IrIn2BiO8 (Cmmm), +1.6% biaxial strain in the (001) plane
functional: r2SCAN
largest spin moment on one atom: 1.136 μB
mean in-plane stress, positive in tension: 4.160 GPa

Fe8Co4SiGe3 (P-43m)
functional: PBEsol
volume: 11.0 Å³ per atom

Mo3VS3Se5 (P3m1)
functional: r2SCAN+D3(BJ)
remark: doubtful: it includes the strain energy of another functional's geometry
energy of formation: -0.88 eV per atom

titanium (P6/mmm, No. 191), sheared by +1.2% between the [11-20] and [1-100] axes
functional: r2SCAN
mean distance to the nearest neighbour: 2.689 Å
shortest distance from Ti to its first shell of neighbours: 2.622 Å
longest distance from Ti to its first shell of neighbours: 3.003 Å

Re3Ge (I4/mmm, No. 139)
functional: r2SCAN
density of states within about 0.2 eV of the Fermi level: 1.062 states/eV per atom
mean Fermi velocity: 4.138 10⁵ m/s

Si2C3 (Imm2, No. 44), under 2 GPa
functional: GFN1-xTB (tight binding)
density of states within about 0.2 eV of the Fermi level: 0.200 states/eV per atom

Mo2Ni3Au3 (Pmmn, No. 59), constrained to the Mo2Pd3Au3 lattice
functional: SOGGA11
density of states within about 0.4 eV of the Fermi level: 1.225 states/eV per atom
spin polarisation near the Fermi level: 3.42 %
largest spin moment on one atom: 0.647 μB

HfGeN2O (Cc), -0.5% biaxial strain in the (001) plane
functional: evGW0@PBEsol
theoretical band gap: 5.03 eV

Fe3ZnCd2 (P4/mmm, No. 123)
functional: LDA
net moment: 1.16 μB per atom

Ta6Te (C2/c, No. 15)
functional: MS1
remark: doubtful: it includes the strain energy of another functional's geometry
energy of formation: 0.13 eV per atom

CsMg3ZnPAs2 (Pmm2, No. 25)
functional: HSE06
theoretical band gap: 1.80 eV

Li5PTe (P4/mmm, No. 123)
functional: PET-OMat-S (machine-learned potential)
bulk modulus: 34 GPa